Simulation summary

[MS2] CdCl2-type cobalt(II) chloride: largest spin moment on one atom = 2.544 μB; vs experiment: ordered moment = 3.1 μB (rhombohedral, for Co, neutron diffraction)
[DFT (r2SCAN)] face-centered cubic tungsten (remark: doubtful: the cell is unstable against strain in DFT): elastic constant C11 = 4.75 GPa, elastic constant C12 = 450.5 GPa, elastic constant C44 = -222.6 GPa
[DFT-PBEsol] Cu₂Al₃ (P-3m1), +1.6% biaxial (10-10) strain at constant perpendicular cell length: density of states within about 0.2 eV of the Fermi level = 0.288 states/eV per atom, energy relative to the unstrained cell = 5.692 meV/atom, mean in-plane stress, positive in tension = 3.879 GPa
[DFT (r2SCAN)] HfTa₅Si₄ (P4/m): density = 12.46 g/cm³, mean distance to the nearest neighbour = 2.544 Å, lattice constant a = 6.759 Å, lattice constant c = 3.487 Å, mean distance from the Hf site to its 4 nearest neighbours = 2.676 Å
[DFT (r2SCAN)] SrVNiAs₂ (I-4m2): formation energy = -0.85 eV/atom
[N12] In₄Al₃P₅As₂ (R3m), at 6 GPa (remark: doubtful: the result may owe much to the strain of another method's geometry): calculated smallest direct gap = 1.379 eV
[DFT-PBEsol] MgLaPd₂ (R-3m): formation energy = -0.71 eV/atom
[hybrid DFT (HSE06)] MgZn₃S₂Se₂ (Cmm2): calculated band gap = 2.98 eV
[DFT (r2SCAN)] Pt2CuAl (P2/m): shortest distance from Pt to its first shell of neighbours = 2.613 Å, longest distance from Pt to its first shell of neighbours = 2.863 Å
[hybrid DFT (HSE06)] Al₅GaN₅As (P1), biaxial ε_∥ = +2.4%, (001) plane: calculated band gap = 1.64 eV
[hybrid DFT (HSE06)] orthorhombic perovskite strontium stannate (Pnma), shear strain of +5.4% between the [001] and [010] directions: calculated band gap = 3.53 eV; vs experiment: unstrained SrSnO3 (orthorhombic perovskite, Pnma): band gap = 4.27 eV (indirect)
[DFT-PBEsol] AlWTiHf₂N₅ (Imm2), at the lattice parameters of CrWTiHf₂N₅: density of states within about 0.2 eV of the Fermi level = 0.399 states/eV per atom
[HSE06+D3] carbon dioxide (CO₂) (P4₂/mnm): lowest optical phonon at the zone centre (negative if imaginary) = 87.34 cm⁻¹
[DFT (r2SCAN)] Pb3GeO (Pm-3m), on the lattice of Pb3SiO: density of states within about 0.2 eV of the Fermi level = 0.208 states/eV per atom
[DFT (LDA)] Sr2AuCuP2 (P-6m2), on the lattice of Sr2NiCuP2: density of states within about 0.2 eV of the Fermi level = 0.293 states/eV per atom
[rev-vdW-DF2] Se₃Te₂ (Cc): mean distance from the Te site to its 2 nearest neighbours = 2.593 Å
[rVV10] W2VTe4Se2 (P3m1): largest spin moment on one atom = 1.076 μB
[vdW-DF-cx] Rh₄AuSn₃ (P4/mmm) (remark: doubtful: it includes the strain energy of another functional's geometry): formation energy = -0.29 eV/atom
[HSE06+D3] 2H-tin(IV) sulfide (P-3m1), shear strain of +3.6% between the [1-100] and [11-20] directions: calculated band gap = 2.23 eV; vs experiment: SnS2 (P-3m1): band gap = 2.1 eV (n-type)
[PBE0] C₁₁H₆ClO₃P (P-1), at 3 GPa: calculated band gap = 3.84 eV
[PET-MAD-S 1.6+D3(BJ) (machine-learned potential)] C18H14O2S2 (P-1), at 1 GPa: lowest optical phonon at the zone centre (negative if imaginary) = 58.91 cm⁻¹
[hybrid DFT (HSE06)] Ga₂AlN₂P (P3m1): density of states within about 0.2 eV of the Fermi level = 0.033 states/eV per atom
[DFT-PBEsol] Fe5GaIn2 (P4/mmm), at 15 GPa: density of states within about 0.4 eV of the Fermi level = 1.069 states/eV per atom, spin polarisation near the Fermi level = -37.29 %, largest spin moment on one atom = 2.579 μB
[DFT-PBEsol] Sc₃Mn₂Ag (P4/mmm): volume = 16.9 Å³/atom